HSE06 hybrid DFT gives PbHgAg₂S₂Se₂ (space group No. 42) (remark: doubtful: it includes the strain energy of another functional's geometry) an energy of formation of -0.19 eV per atom.
HSE06 hybrid DFT predicts that MoW₂Si₆ (space group No. 69) (remark: doubtful: it includes the strain energy of another functional's geometry) has an energy of formation of -0.43 eV per atom.
BEEF-vdW gives PtGe₂ (space group No. 225) an energy of formation of -0.25 eV per atom.
PET-OMAD-S (machine-learned potential) predicts that AlAg₂Ca₂ (space group No. 71) has an energy of formation of -0.33 eV per atom.
r2SCAN meta-GGA gives ordered Hf₀.₅Ti₁.₅Ga (space group No. 164) an energy of formation of -0.44 eV per atom.
HSE06 hybrid DFT gives ZnAu₂Ni (space group No. 119) an energy of formation of -0.10 eV per atom.
MS0 gives In3AlP3As (space group Amm2) an energy of formation of -0.36 eV per atom.
HSE06 hybrid DFT predicts that Sn₂Zn (space group No. 225) has an energy of formation of 0.13 eV per atom.
DFT-LDA gives InPdPtLa (space group No. 160) (remark: doubtful: it includes the strain energy of another functional's geometry) an energy of formation of -0.81 eV per atom.
r2SCAN+D3(BJ)-ATM gives ordered Mg₀.₅Zn₀.₅O (space group No. 26) an energy of formation of -2.27 eV per atom.
DFT-LDA predicts that RhRu₃ (space group No. 221) has an energy of formation of 0.08 eV per atom.
SCAN+rVV10 predicts that Mg₃O₂Se (space group No. 9) has an energy of formation of -2.33 eV per atom.
PET-OMAD-S (machine-learned potential) gives Rb2Sb2SSe3 (space group P1) an energy of formation of -0.68 eV per atom.
rVV10 gives Pd₂LaMg₂ (space group No. 139) an energy of formation of -0.67 eV per atom.
PET-OMat-S (machine-learned potential) gives Ni₃Hf₅ (space group No. 123) an energy of formation of -0.34 eV per atom.
r2SCAN+rVV10 predicts that PtGaAl2 (space group Cmcm) has an energy of formation of -0.56 eV per atom.
MACE-MPA-0 (machine-learned potential) gives ordered Pt₄CuZn₀.₅Hg₀.₅ (space group No. 139) an energy of formation of -0.12 eV per atom.
MACE-MPA-0+D3(BJ) (machine-learned potential) predicts that ordered YOI₀.₂₅Br₀.₇₅ (space group No. 8) has an energy of formation of -3.14 eV per atom.
DFT (PBEsol) predicts that Sc4HfTiIr6 (space group C2/m) has an energy of formation of -0.94 eV per atom.
HSE06 hybrid DFT predicts that LiIr₂Zr (space group No. 123) has an energy of formation of -0.64 eV per atom.
HSE06 hybrid DFT predicts that ZnScRbBrCl₅ (space group No. 1) has an energy of formation of -1.91 eV per atom.
r2SCAN+rVV10 gives CoBiTe (space group Pmn21) an energy of formation of -0.08 eV per atom.
HSE06 hybrid DFT gives ScZrP2 (space group R-3m) (remark: doubtful: it includes the strain energy of another functional's geometry) an energy of formation of -1.64 eV per atom.
r2SCAN meta-GGA predicts that ordered Cd₀.₇₅Hg₀.₂₅S₀.₂₅Se₀.₂₅Te₀.₅ (space group No. 38) has an energy of formation of -0.53 eV per atom.